{"compound": "FeSi-type ruthenium monosilicide", "space_group": "P2_13", "system": "interstitial copper", "method": "HSE06 hybrid DFT", "d_NN(Cu–Si) at q = +1 [Å]": 2.07, "d_NN(Cu–Si) at q = 0 [Å]": 2.08}
{"compound": "tetragonal GeSi3", "space_group": "P-4m2", "system": "copper-on-silicon substitution, ordered alloy, Wyckoff 2g, site coordination 2 Si + 2 Ge, d_avg = 2.38 Å", "method": "DD-RSH-CAM", "d_NN(Cu–Si) at q = 0 [Å]": 2.29, "Cu dopant offset from the lattice site at q = 0 [Å]": 0.19, "d_NN(Cu–Si) at q = -1 [Å]": 2.27, "Cu dopant offset from the lattice site at q = -1 [Å]": 0.12, "d_NN(Cu–Si) at q = -2 [Å]": 2.27, "Cu dopant offset from the lattice site at q = -2 [Å]": 0.11}